Calculated properties

Within PBE+D3(BJ), Ga3InN3As [P3m1] is found to have a density of states within about 0.2 eV of the Fermi level of 0.120 states/eV per atom.
Within PBE+D3(BJ), Al3B5N8 [Pm] is found to have a lattice constant a of 4.719 Å, a lattice constant b of 2.669 Å, a lattice constant c of 12.34 Å, a density of 2.640 g/cm³, a mean distance to the nearest neighbour of 1.528 Å and a β of the conventional cell of 90.68 °.